Cr4AuGaC2 in P-6m2
functional: r²SCAN
cell parameter a: 2.861 Å
unit cell dimension c: 12.77 Å

Al₉Cu₂Ni₂Pt₂ in P3̄m1, no. 164, neutral Ni vacancy (V_Ni), calculated in a cell of 45 atoms
functional: vdW-DF3-opt1
N(E) within ~0.4 eV of EF: 0.234 states/eV per atom

InPu₂Rh₂ in P4/mbm, no. 127, (1 0 0) face, slab thickness = 3.7 Å
functional: r²SCAN
E_surf: 1.20 J/m2

Cd₇MgTe₈ in Fmm2, no. 42
functional: HSE
cell parameter a: 9.264 Å
lattice constant b: 18.53 Å
unit cell dimension c: 13.10 Å

Au₃PtZr₂ in P4mm, no. 99, Hf substitutional on Zr (Hf_Zr) (next to 6 Au and 4 Pt), substituted fraction x = 1/8
functional: mBEEF
remark: doubtful: it includes the strain energy of another functional's geometry
substitution energy E_sub: 0.03 eV

BiS₄ScTl₂ in P2/m, no. 10, Cd substitutional on Bi (Cd_Bi), substituted fraction x = 1/4
functional: r²SCAN
substitution energy E_sub: 0.18 eV

chalcopyrite copper gallium telluride, Zn substitutional on Cu (Zn_Cu), substituted fraction x = 1/10
functional: rev-vdW-DF2
computed maximum gap around the Fermi energy: 0.201 eV
computed E_LUMO − E_HOMO: 0.000 eV
lab value: undoped CuGaTe2 (chalcopyrite, I-42d): band gap 1.24 eV (direct)

Al₃InN₈Sc₄ in R3m, no. 160
functional: rSCAN
remark: doubtful: it includes the strain energy of another functional's geometry
ΔHf: -1.58 eV atom⁻¹

BiBrILaO₂ in Imm2, no. 44
functional: sX-LDA
E_onset (α = 10 μm⁻¹): 3.783 eV
reflectance (589 nm): 17.77 %
RI at 589 nm: 2.457
extinction coefficient κ (λ = 589 nm): 0.000
RI at 193 nm: 1.972
extinction coefficient κ (λ = 193 nm): 1.771

B₁₁CMo₂₀ in C222, no. 21
functional: r2SCAN+D3(BJ)-ATM
N(E) within ~0.4 eV of EF: 0.505 states/eV per atom

C₂Mo₅N₆Ta₆V in Cm, no. 8, small pair separation
functional: GGA-PBEsol
remark: doubtful: the reference from which the result counts may be unsound
pairwise interaction energy ΔE_int (positive = repulsive): -0.693 eV

Ag₂B₂SSe₃ in C2, no. 5, (1 0 0) face, slab thickness = 9.0 Å
functional: HSE
computed minimum direct band gap: 2.647 eV